Simulation summary

DFT (r2SCAN) gives Pd₅CuTi₂ (I4/mmm) an atomic volume of 15 A^3/atom.
hybrid DFT (HSE06) gives Ba2LaTaO6 (R-3) (+2.4% biaxial strain in the (10-10) plane) a calculated energy gap of 5.0 eV.